| crystal | space group | case | theory | remark | result |
|---|---|---|---|---|---|
| Rh | Fm-3m | free-standing 1.06 nm diameter [111] nanowire, 42 atoms per repeat, 300 K, current along the wire | PBEsol on rescaled r2SCAN geometries | not checked against measurements; functionals differ widely on its moments; the k-mesh may miscount a channel | ballistic quantum conductance at ΔEF = -0.2 eV 8.41 G₀; ballistic quantum conductance at ΔEF = -0.1 eV 7.10 G₀; ballistic quantum conductance at ΔEF = +0.1 eV 6.63 G₀; ballistic quantum conductance at ΔEF = +0.2 eV 6.53 G₀ |
| Al | Fm-3m | free-standing [110] nanowire (d = 1.28 nm), 23 atoms per unit cell, T = 300 K, transport along the wire axis | RPBE on rescaled r2SCAN geometries | not checked against measurements | ballistic quantum conductance at ΔEF = -0.2 eV 24.8 G₀; ballistic quantum conductance at ΔEF = -0.1 eV 23.4 G₀; ballistic quantum conductance at ΔEF = +0.1 eV 27.3 G₀; ballistic quantum conductance at ΔEF = +0.2 eV 25.8 G₀ |
| Mo1 Si2 | I4/mmm | free-standing [110] nanowire (d = 0.82 nm), wire stoichiometry Mo6Si12, 18 atoms in the 1D unit cell, temperature 300 K, axial current flow | PBEsol + non-self-consistent spin-orbit coupling on rescaled r2SCAN geometries | not checked against measurements; functionals differ widely on its moments; its moments gain little, and may vanish with more k-points | conductance in the ballistic limit 4.97 G₀; ballistic conductance per unit cross-sectional area 0.729 ×10¹⁵ S/m²; ballistic conductance per unit area relative to bulk 6.02; σ/σ_bulk (same constant τ) 3.90 |
| WSi2 | I4/mmm | free-standing 1.26 nm diameter [110] nanowire, 42 atoms per repeat, as W14Si28, 300 K, current along the wire | PBEsol on rescaled r2SCAN geometries | not checked against measurements; functionals differ widely on its moments; its moments gain little, and may vanish with more k-points; the k-mesh may miscount a channel; very sensitive to the Fermi level | conductance in the ballistic limit 3.06 G₀; ballistic conductance per unit cross-sectional area 0.192 ×10¹⁵ S/m²; ballistic conductance per unit area relative to bulk 1.39; σ/σ_bulk (same constant τ) 0.241 |
| NiSi2 | Fm-3m | free-standing 0.81 nm diameter [110] nanowire, 15 atoms per repeat, as Ni5Si10, 300 K, current along the wire | DFT (r2SCAN) | not checked against measurements; magnetic here, unlike the bulk, perhaps spuriously; another spin state competes | ballistic quantum conductance at ΔEF = -0.2 eV 3.05 G₀; ballistic quantum conductance at ΔEF = -0.1 eV 3.44 G₀; ballistic quantum conductance at ΔEF = +0.1 eV 5.27 G₀; ballistic quantum conductance at ΔEF = +0.2 eV 4.69 G₀ |
| Ir | Fm-3m | free-standing [100] nanowire (d = 0.43 nm), 4 atoms per unit cell, T = 300 K, transport along the wire axis | PBEsol on rescaled r2SCAN geometries | not checked against measurements | conductance in the ballistic limit 3.79 G₀; ballistic conductance per unit cross-sectional area 2.00 ×10¹⁵ S/m²; ballistic conductance per unit area relative to bulk 0.969; σ/σ_bulk (same constant τ) 0.433; ratio of majority-spin to total ballistic conductance 36 % |
| Al1 Pt1 | P213 | free-standing [100] nanowire (d = 0.95 nm), wire stoichiometry Al12Pt12, 24 atoms in the 1D unit cell, temperature 300 K, axial current flow | PBEsol on rescaled r2SCAN geometries | not checked against measurements; very sensitive to the Fermi level | conductance in the ballistic limit 2.85 G₀; ballistic conductance per unit cross-sectional area 0.310 ×10¹⁵ S/m²; ballistic conductance per unit area relative to bulk 1.49; σ/σ_bulk (same constant τ) 0.670 |
| Nb | Im-3m | free-standing [110] nanowire (d = 0.63 nm), 8 atoms per unit cell, T = 300 K, transport along the wire axis | DFT (r2SCAN) | not checked against measurements; very sensitive to the Fermi level | ballistic quantum conductance at ΔEF = -0.2 eV 6.07 G₀; ballistic quantum conductance at ΔEF = -0.1 eV 4.79 G₀; ballistic quantum conductance at ΔEF = +0.1 eV 4.60 G₀; ballistic quantum conductance at ΔEF = +0.2 eV 5.83 G₀ |